Simulation summary

At the r2SCAN meta-GGA level, Au1 P2 Tl1 (R3m) shows a volume of 24.0 Å3/atom.
At the PET-OMat-S+D3(BJ) (machine-learned potential) level, O5 Sb1 Ta1 (I4mm) shows a volume of 18.7 Å3/atom.